α-cristobalite SiO2(101) with 4.9 single silanols per nm², C atom (in a molecule with no bond to the surface; bonded to H and 2 C; one of 5 alike) of intact adsorbed PhSH, coverage 0.61 per nm² by r²SCAN on r²SCAN+rVV10 geometries → ground-state Bader charge of C -0.01 e, atoms-in-molecules (AIM) charge on C with the core vacancy present and its charge counted -1.22 e, change in adsorbate Bader electron population from the ground state to the core-hole state (overestimates electron transfer) 0.07, initial-state C 1s CLS range over like atoms (max − min) 0.30 eV
Ru(0001)-(2×2) with 0.25 ML of O in hcp sites, C atom (in C6H18N3Ti; bonded to 3 H and N; one of 6 alike) of the adsorbed product of the step Ti(NMe2)4 → Ti(NMe2)3* + NMe2*, θ = 0.99 nm⁻² by r²SCAN on r²SCAN+rVV10 geometries (remark: the product may have lower forms) → ground-state Bader charge of C 0.42 e, initial-state C 1s CLS range over like atoms (max − min) 0.26 eV
hydroxylated (-111) face of monoclinic-phase HfO2 bearing 2.3 terminal and 2.3 bridging OH groups per square nanometer, C atom (bonded to 3 H and O; one of 4 alike) of intact adsorbed Hf(OMe)4, θ = 0.76 nm⁻² by r²SCAN on r²SCAN+rVV10 geometries (remark: a bond of the surface opens) → ground-state Bader charge of C 0.48 e, atoms-in-molecules (AIM) charge on C with the core vacancy present and its charge counted -0.59 e, change in adsorbate Bader electron population from the ground state to the core-hole state (overestimates electron transfer) 0.17, initial-state C 1s CLS range over like atoms (max − min) 0.75 eV
bare Mo(110) surface, C atom (bonded to 3 H and O; one of 4 alike) of intact adsorbed Hf(OMe)4, θ = 0.89 nm⁻² by r²SCAN on r²SCAN+rVV10 geometries → ground-state Bader charge of C 0.46 e, atoms-in-molecules (AIM) charge on C with the core vacancy present and its charge counted -0.61 e, change in adsorbate Bader electron population from the ground state to the core-hole state (overestimates electron transfer) 0.54, initial-state C 1s CLS range over like atoms (max − min) 0.37 eV